Calculated properties

Ti2WVO8 (space group Cm) by HSE => maximum local spin moment 1.462 μB
As2CsTe7V (space group C2) by GGA-PBE => maximum local spin moment 1.760 μB